First-principles data

r²SCAN+rVV10 gives SiLaOx glass (Si:La = 89:11) (remark: a learned potential made the glass; this method failed its lab check; its conductivities tend to be low) a kAF (T = 100 K) of 0.430 W/(m K), a kAF (T = 150 K) of 0.594 W/(m K), a kAF (T = 200 K) of 0.709 W/(m K), a kAF (T = 250 K) of 0.793 W/(m K), a kAF (T = 400 K) of 0.944 W/(m K) and a kAF (T = 500 K) of 1.00 W/(m K). r²SCAN+rVV10 gives amorphous Si68Al26Ca6 oxynitride with 45% N (remark: a learned potential made the glass; this method failed its lab check; its conductivities tend to be low) a kAF (T = 600 K) of 1.46 W/(m K). r²SCAN+rVV10 predicts that AlZrOx glass (Al:Zr = 82:18) (remark: a learned potential made the glass; this method failed its lab check; its conductivities tend to be low) has a kAF (T = 100 K) of 0.513 W/(m K), a kAF (T = 150 K) of 0.812 W/(m K), a kAF (T = 200 K) of 1.05 W/(m K), a kAF (T = 250 K) of 1.22 W/(m K), a kAF (T = 400 K) of 1.52 W/(m K) and a kAF (T = 500 K) of 1.61 W/(m K). r²SCAN+rVV10 predicts that Ta₀.₅Bi₀.₄₅Ge₀.₀₅Ox glass (remark: a learned potential made the glass; this method failed its lab check; its conductivities tend to be low) has a kAF (T = 100 K) of 0.300 W/(m K), a kAF (T = 150 K) of 0.399 W/(m K), a kAF (T = 200 K) of 0.473 W/(m K), a kAF (T = 250 K) of 0.527 W/(m K), a kAF (T = 400 K) of 0.616 W/(m K) and a kAF (T = 500 K) of 0.644 W/(m K). r²SCAN+rVV10 gives Si-La-O-N glass (cation ratio Si:La = 65:35, N/(N+O) = 0.43) (remark: a learned potential made the glass; this method failed its lab check; its conductivities tend to be low) a kAF (T = 600 K) of 0.854 W/(m K). r²SCAN+rVV10 predicts that amorphous Hf50Y33Zr17 oxynitride with 22% N (remark: a learned potential made the glass; this method failed its lab check; its conductivities tend to be low) has a kAF (T = 600 K) of 0.979 W/(m K). r²SCAN+rVV10 predicts that Si₀.₅₆Al₀.₄₄Ox glass (remark: a learned potential made the glass; this method failed its lab check; its conductivities tend to be low) has a kAF (T = 100 K) of 0.456 W/(m K), a kAF (T = 150 K) of 0.657 W/(m K), a kAF (T = 200 K) of 0.801 W/(m K), a kAF (T = 250 K) of 0.906 W/(m K), a kAF (T = 400 K) of 1.09 W/(m K) and a kAF (T = 500 K) of 1.16 W/(m K). r²SCAN+rVV10 predicts that Hf₀.₆Sr₀.₃₃Ti₀.₀₇Ox glass (remark: a learned potential made the glass; this method failed its lab check; its conductivities tend to be low) has a kAF (T = 100 K) of 0.379 W/(m K), a kAF (T = 150 K) of 0.501 W/(m K), a kAF (T = 200 K) of 0.590 W/(m K), a kAF (T = 250 K) of 0.652 W/(m K), a kAF (T = 400 K) of 0.751 W/(m K) and a kAF (T = 500 K) of 0.782 W/(m K).